First-principles data

Crystal & Space group & System & Functional & Remark & Electrons' conductivity mass on HSE06's bands [mₑ] \\
\hline
Mg2ZnS3 & Cc & carriers: electrons & a thermal average over PBEsol's bands (fitted to HSE06's) & - & 0.260 \\
Mg$_{2}$HgZnS$_{4}$ & I-42m & carriers: electrons & a thermal average over PBEsol's bands (fitted to HSE06's) & - & 0.238 \\
rhombohedral Al$_{4}$C$_{3}$ & R-3m & carriers: electrons & a thermal average over PBEsol's bands (fitted to HSE06's) & not converged & 0.549 \\